clean Co(0001) surface, reaction Co(CO)3(NO) → Co(CO)3* + NO*, 0.84 nm² supercell | r2SCAN+rVV10 | Co–N separation at the saddle point for the bond that breaks 2.57 Å | lower limit on the imaginary-mode wavenumber at the TS 117 1/cm